## GaF3(01-12) with a single GaF3 unit added, reaction Ga* + 3 F* + 2 HI(g) → GaFI2(g) + 2 HF(g) at the added Ga atom (originally bonded to 6 F), 2.01 nm² supercell
ωB97M-V//r²SCAN+rVV10 results
remark: r2SCAN+rVV10 missed its lab check on which materials etch
ΔE_overall per atom removed: 1.60 eV

## solid CoCl2 [R-3m], etch reaction CoCl2(s) + 2 H2O(g) → Co(OH)2(g) + 2 HCl(g)
ωB97M-V//r²SCAN+rVV10 results
remark: only r2SCAN+rVV10 has a lab check's verdict
ΔE_overall per atom removed: 4.11 eV

## solid LaCl3 [P63/m], etch reaction LaCl3(s) + 3 iPrOH(g) → La(OiPr)3(g) + 3 HCl(g)
ωB97M-V//r²SCAN+rVV10 results
remark: only r2SCAN+rVV10 has a lab check's verdict
ΔE_overall per atom removed: 5.57 eV

## solid CuCl2 [C2/m], etch reaction CuCl2(s) + 2 iPrOH(g) → Cu(OiPr)2(g) + 2 HCl(g)
RPBE//r²SCAN+rVV10 results
remark: only r2SCAN+rVV10 has a lab check's verdict
ΔE_overall per atom removed: 1.91 eV

## solid ZnCl2 [Pna21], etch reaction ZnCl2(s) + Htfac(g) → ZnCl(tfac)(g) + HCl(g) (tfac = trifluoroacetylacetonate)
rev-vdW-DF2//r²SCAN+rVV10 results
remark: only r2SCAN+rVV10 has a lab check's verdict
ΔE_overall per atom removed: 1.54 eV

## bulk HfF4 [C2/c], etch reaction HfF4(s) + DME(g) → HfF4(DME)(g) (DME = 1,2-dimethoxyethane)
HSE06-D3(BJ)//r²SCAN+rVV10 results
remark: only r2SCAN+rVV10 has a lab check's verdict
ΔE_overall per atom removed: 1.13 eV

## bare β-Ga2O3(010), reaction Ga* + 3 HCl(g) + 2 CH3CN(g) → Ga vacancy holding 3 H + GaCl3(CH3CN)2(g) at a top Ga atom (originally bonded to 3 O), 1.37 nm² cell
r²SCAN+rVV10 results
remark: not checked against measurements; the surface is metastable, as it has a lower form
ΔE_overall per atom removed: -5.13 eV

## (110)-oriented CuCl surface, reaction Cu* + Cl* + HCOOH(g) → Cu vacancy + Cu(HCOO)(g) + HCl(g) at a top Cu atom (originally bonded to 3 Cl), 1.60 nm² supercell
rev-vdW-DF2//r²SCAN+rVV10 results
remark: r2SCAN+rVV10 missed its lab check on which materials etch; the whole slab distorted, so it may not be the real surface
ΔE_overall per atom removed: 3.26 eV